First-principles data

compound  case  functional  remark  e²qQ/h of ⁷³Ge [MHz]  η_EFG  net unpaired spin inside the atomic Voronoi polyhedron [electrons]  l = 1 component of the spin population in the atom's PAW sphere [electrons]
α-quartz GeO2  substitutional Al impurity at the Ge site (Al_Ge), charge 0, spin 1/2, about C1 symmetry, nucleus: Ge with 4 O at 1.71 to 1.75 Å, 3.48 Å from the atom with the most spin  DFT-HSE06  HSE06, which gave the structure, may spread the hole too far  17.0  0.58  -0.001  -0.001